First-principles data

According to HSE06 on r2SCAN geometries, a Zn atom (bonded to 4 O; 3.74 Å from the defect) at an O vacancy (charge +2; the missing O was bonded to 2 Ga and 1 Zn; nearest metals Ga at 2.7 Å, Ga at 3.2 Å, Ga at 3.3 Å, Zn at 3.4 Å and Ga at 3.5 Å) in amorphous oxide of Ga and Zn in the atomic ratio 1:1 (remark: such values missed their lab check; a learned potential made the glass; includes a lasting rearrangement of the glass) has a quadrupole coupling C_Q of ⁶⁷Zn of 26.6 MHz.
According to LAK on r2SCAN geometries, a Zn atom (bonded to 4 O; 3.79 Å from the defect) at interstitial H (charge +1; as a hydroxyl; nearest metals Zn at 2.3 Å, Ga at 2.4 Å, Zn at 2.5 Å, Ga at 2.6 Å and Zn at 3.1 Å) in amorphous In-Ga-Zn oxide (In:Ga:Zn = 1:1:4) (remark: such values missed their lab check; a learned potential made the glass; includes a lasting rearrangement of the glass) has a quadrupole coupling C_Q of ⁶⁷Zn of -20.3 MHz.